According to GGA-PBEsol, the (010) surface of WNbO4 (Cmmm) (14.1 Å film) has a ⟨dNN⟩ of 1.959 Å, a distance between the top and bottom atomic planes of the slab of 13.69 Å and a minimum nearest-neighbour distance of 1.867 Å.